compound & theory & result \\
\hline
substitutional P on Si site 3 (1 Ge and 3 Si neighbours) in plane 5 of the a-Ti₀.₅₀(Si,Ge)0.50/Si₀.₅Ge₀.₅ contact (wide sample 3) & HSE06 + spin-orbit coupling & segregation energy from the bulk -0.82 eV; shift of the electron barrier -0.457 eV \\
a-Ti₀.₅₀Si₀.₅₀/Si (contact sample 26, dopant: B_Si, plane 5, site 1, NN: 4 Si) & r2SCAN (VASP, relaxed) & segregation energy from the bulk -0.63 eV; shift of the electron barrier 0.825 eV; volume added by the dopant -12.1 Å³ \\
As for Si in plane 2 (site 1, with 4 Si as neighbours) at a contact of amorphous Ti0.50Si0.50 on Si, sample 1 & r2SCAN (VASP, relaxed, cutoff ev: 450, datasets: semicore) & segregation energy from the bulk -0.65 eV; shift of the electron barrier -0.095 eV; volume added by the dopant 3.72 Å³ \\